Simulation summary

We ran r²SCAN on Ca2LaTaSe6 (space group R-3) and found that its average volume per atom is 29 Å^3/atom.

When BeGe2N4Zn (space group I-4) is calculated with r²SCAN, the cell parameter a is 4.352 Å, the cell length c is 8.648 Å, the mass per unit volume is 5.591 g/cm3, the nearest-neighbor distance averaged over all atoms is 1.842 Å, the distance from beryllium to the closest atom in its first coordination shell is 1.801 Å and the maximum distance from Be to its first-shell neighbors is 1.801 Å.